DFT results

the gas-phase dissociation AlMeCl2 → AlMeCl + Cl was studied in B2GP-PLYP-D3(BJ)//ωB97X-D3(BJ) (remark: not checked against measurements), where its ΔE_diss(0 K) equals 5.05 eV.

Within r2SCAN-D4//ωB97X-D3(BJ), TeCl(NH2) → TeCl + NH2 (gas phase) (remark: not checked against measurements) is found to have a ΔE_diss(0 K) of 2.23 eV.

Within r2SCAN-D4//ωB97X-D3(BJ), the gas-phase dissociation IrCp(CO)(PH3) → IrCp(CO) + PH3 (remark: not checked against measurements; a ground state's spin is unsure) is found to have a ΔE_diss(0 K) of 2.45 eV.

the reaction ZrFCl(g) → ZrCl(g) + F(g) was studied in r2SCAN-D4//ωB97X-D3(BJ) (remark: not checked against measurements; a ground state's spin is unsure), where its ΔE_diss(0 K) equals 6.76 eV.

the gas-phase dissociation SiMe(OMe)2 → Si(OMe)2 + CH3 was studied in B2GP-PLYP-D3(BJ)//ωB97X-D3(BJ) (remark: not checked against measurements), where its ΔE_diss(0 K) equals 1.66 eV.

the gas-phase dissociation Zn(acac)2 → Zn(acac) + acac (acac: acetylacetonato) was studied in PBE0-D3(BJ)//ωB97X-D3(BJ) (remark: not checked against measurements), where its ΔE_diss(0 K) equals 4.19 eV.

the gas-phase dissociation RuCp(CO) → Ru(CO) + Cp was studied in r2SCAN-D4//ωB97X-D3(BJ) (remark: not checked against measurements), where its ΔE_diss(0 K) equals 3.49 eV.

the reaction TaOCl(g) → TaO(g) + Cl(g) was studied in CCSD(T)//ωB97X-D3(BJ) (remark: not checked against measurements; a ground state's spin is unsure; lacks the spin-orbit correction), where its ΔE_diss(0 K) equals 4.38 eV.

the gas-phase dissociation NEtMe → CH3CH2NCH2 + H (parent molecule: ethylmethylaminyl radical) was studied in CCSD(T)//ωB97X-D3(BJ) (remark: not checked against measurements), where its ΔE_diss(0 K) equals 1.41 eV.

Within CCSD(T)//ωB97X-D3(BJ), the gas-phase dissociation BO → B + O (remark: not checked against measurements) is found to have a ΔE_diss(0 K) of 8.20 eV.

the reaction AlBrI2(g) → AlI2(g) + Br(g) was studied in PBE0-D3(BJ)//ωB97X-D3(BJ) (remark: not checked against measurements), where its ΔE_diss(0 K) equals 4.02 eV.

the gas-phase dissociation Si(NMe2)(OMe)2 → Si(NMe2)(OMe) + OCH3 was studied in r2SCAN-D4//ωB97X-D3(BJ) (remark: not checked against measurements), where its ΔE_diss(0 K) equals 2.80 eV.

the gas-phase dissociation MgH(OEt) → MgH + OEt was studied in CCSD(T)//ωB97X-D3(BJ) (remark: not checked against measurements; a structure keeps a stray imaginary mode), where its ΔE_diss(0 K) equals 4.27 eV.

the reaction RhO3(g) → RhO2(g) + O(g) was studied in ωB97M-V//ωB97X-D3(BJ) (remark: not checked against measurements; the double hybrid and the other functionals disagree; spin-contaminated), where its ΔE_diss(0 K) equals 2.85 eV.

Within r2SCAN-D4//ωB97X-D3(BJ), the reaction SbCl3(NH3)(g) → SbCl2(NH3)(g) + Cl(g) (remark: not checked against measurements) is found to have a ΔE_diss(0 K) of 3.48 eV.

AlH(NH2) → AlH + NH2 (gas phase) was studied in PBE0-D3(BJ)//ωB97X-D3(BJ) (remark: not checked against measurements), where its ΔE_diss(0 K) equals 3.12 eV.

Within CCSD(T)//ωB97X-D3(BJ), the reaction Ir(O)H(g) → IrO(g) + H(g) (remark: not checked against measurements; some of this molecule's thresholds have a large triples correction; a ground state's spin is unsure) is found to have a ΔE_diss(0 K) of 3.13 eV.

Within PBE0-D3(BJ)//ωB97X-D3(BJ), the gas-phase dissociation GeMe3(NC4H8) → GeMe3 + NC4H8 (ligand: pyrrolidino) (remark: not checked against measurements) is found to have a ΔE_diss(0 K) of 3.05 eV.

the reaction NbF3Cl2(g) → NbF3Cl(g) + Cl(g) was studied in ωB97M-V//ωB97X-D3(BJ) (remark: not checked against measurements), where its ΔE_diss(0 K) equals 3.34 eV.

Within B2GP-PLYP-D3(BJ)//ωB97X-D3(BJ), the dissociation of gaseous Zn(OH) into Zn and OH (remark: not checked against measurements) is found to have a ΔE_diss(0 K) of 1.80 eV.

Within ωB97M-V//ωB97X-D3(BJ), the gas-phase dissociation SnH3Cl → SnH3 + Cl (remark: not checked against measurements) is found to have a ΔE_diss(0 K) of 3.96 eV.

Within r2SCAN-D4//ωB97X-D3(BJ), the reaction InCl2(NC4H8)(g) → InCl(NC4H8)(g) + Cl(g) (ligand: pyrrolidino) (remark: not checked against measurements) is found to have a ΔE_diss(0 K) of 3.49 eV.

Within CCSD(T)//ωB97X-D3(BJ), the reaction SO(OH)2(g) → S(OH)2(g) + O(g) (parent molecule: sulfurous acid) (remark: not checked against measurements) is found to have a ΔE_diss(0 K) of 4.89 eV.

the gas-phase dissociation BeMe → Be + CH3 was studied in r2SCAN-D4//ωB97X-D3(BJ) (remark: not checked against measurements), where its ΔE_diss(0 K) equals 2.38 eV.

Within B2GP-PLYP-D3(BJ)//ωB97X-D3(BJ), CF3CO → CF3 + CO (gas phase) (parent molecule: trifluoroacetyl radical) (remark: not checked against measurements) is found to have a ΔE_diss(0 K) of 0.24 eV.

Within r2SCAN-D4//ωB97X-D3(BJ), the gas-phase dissociation SnMe2I → SnMeI + CH3 (remark: not checked against measurements) is found to have a ΔE_diss(0 K) of 1.34 eV.

the gas-phase dissociation MoCl2Br → MoCl2 + Br was studied in r2SCAN-D4//ωB97X-D3(BJ) (remark: not checked against measurements), where its ΔE_diss(0 K) equals 3.45 eV.

Within ωB97M-V//ωB97X-D3(BJ), the gas-phase dissociation GeH2Et → GeHEt + H (remark: not checked against measurements) is found to have a ΔE_diss(0 K) of 2.31 eV.

the reaction NbOF3(g) → NbF3(g) + O(g) was studied in CCSD(T)//ωB97X-D3(BJ) (remark: not checked against measurements; some of this molecule's thresholds have a large triples correction; a ground state's spin is unsure), where its ΔE_diss(0 K) equals 7.89 eV.

Within PBE0-D3(BJ)//ωB97X-D3(BJ), the gas-phase dissociation IrH2Cl → IrH2 + Cl (remark: not checked against measurements) is found to have a ΔE_diss(0 K) of 3.42 eV.

Within B2GP-PLYP-D3(BJ)//ωB97X-D3(BJ), the reaction WCl5(C2H4)(g) → WCl4(C2H4)(g) + Cl(g) (remark: not checked against measurements; a ground state's spin is unsure) is found to have a ΔE_diss(0 K) of 2.53 eV.

Within PBE0-D3(BJ)//ωB97X-D3(BJ), the gas-phase dissociation ZnMeCl → ZnCl + CH3 (remark: not checked against measurements) is found to have a ΔE_diss(0 K) of 3.10 eV.